Calculated properties

DFT-PBE predicts that Li$_3$F$_2$ (space group P$\bar{3}$m1) (wavelength: 633, thickness: 10) has a smallest eigenvalue of the plasma frequency tensor of 0.27 eV, an energy width ΔE of the transparent range above the lowest plasmon resonance of 6.82 eV, a 633 nm reflectivity of 65 %, a quasi-static Q$_{LSPR}$ (−ε$_1$/ε$_2$) at 633 nm of 6.11, a CIELAB lightness of 84 and a color coordinate a* of 0.00.

r2SCAN+rVV10 predicts that K$_3$Ba$_3$SbP$_2$ (space group P$\bar{6}$2m) has a ρ$_{calc}$ of 3.77 g/cm³, an energy relative to competing phases of 90 meV/atom and a cohesive energy per atom of 3.00 eV atom⁻¹.